Calculated properties

Within r2SCAN, NiAlO2 [P63/mmc] is found to have a calculated bandgap energy of 0.00 eV.
NiSi2 [Fm-3m] was studied in PBE, where its ρ_calc equals 4.72 g/cc, its energy relative to the most stable decomposition products equals -19 meV/atom, its cohesion energy equals 4.98 eV per atom and its density of states at the Fermi energy equals 0.30 per eV per atom. In the lab, it shows a density of 4.8 g/cm³ (300 K).